Simulation summary

rMS-RPBEl gives Pt₃S₄Se₄Sn (P3m1, No. 156) (at p = 1 GPa) a density of electronic states g(E) within roughly 0.4 eV on either side of the Fermi level of 0.119 states/eV per atom.

HLE16 gives C₂N₂O₂Sn (P-1, No. 2) a CBM effective mass of 4.46 m_e.

DFT-PBEsol predicts that C₄MoSi₂Zr (P3m1, No. 156) has a density of electronic states g(E) within roughly 0.2 eV on either side of the Fermi level of 0.318 states/eV per atom.

DFT-r2SCAN predicts that CrV₅W₂ (I4/mmm, No. 139) (at p = 12 GPa) has a unit-cell parameter a of 4.205 Å, a cell length c of 11.77 Å, a ρ of 10.76 g/cm3, a mean NN distance of 2.547 Å, a shortest center-to-vertex distance in the V coordination polyhedron of 2.531 Å and a longest V–X distance (X = first-shell neighbor) of 3.069 Å.

WC gives C₃Hf₄In (P6₃/mmc, No. 194) a density of electronic states g(E) within roughly 0.4 eV on either side of the Fermi level of 0.215 states/eV per atom.

MACE-MPA-0 (machine-learned potential) predicts that OsTa₂ (P-3m1, No. 164) has a lowest zone-center optical phonon frequency (negative if imaginary) of 108.4 cm^-1.

DFT-r2SCAN gives AgAlSiO4 (I-4) a lowest zone-center optical phonon frequency (negative if imaginary) of 82.17 cm^-1.

DFT-PBEsol gives In₄NSb₃ (R3m, No. 160) (at p = 3 GPa) a volume per atom of 27.8 Å3/atom.

DFT-r2SCAN gives PtScSi (I4₁md, No. 109) (at the lattice parameters of GdPtSi) a density of electronic states g(E) within roughly 0.2 eV on either side of the Fermi level of 0.648 states/eV per atom.

GW (G0W0 from PBE) predicts that ordered Ge₀.₅Si₀.₅O₂ (P-42₁m, No. 113) ((100)-plane biaxial strain: +1.6%) has a computed minimum direct band gap of 5.120 eV.

v2-sregTM predicts that Al₂Au₂Co (I4/mmm, No. 139) has a density of electronic states g(E) within roughly 0.2 eV on either side of the Fermi level of 0.486 states/eV per atom, a spin polarisation in the vicinity of the Fermi level of -26.94 % and a largest local spin magnetic moment μ_spin of 1.840 μ_B.

PET-OMat-S (machine-learned potential) predicts that Co₂Ga₂La (P4/nmm, No. 129) has a Voigt–Reuss–Hill shear modulus of 23.33 GPa, a VRH Young's modulus of 64.93 GPa, an elastic constant C11 of 142.4 GPa, an elastic constant C12 of 70.06 GPa, an elastic constant C13 of 87.47 GPa and an elastic constant C33 of 126.1 GPa.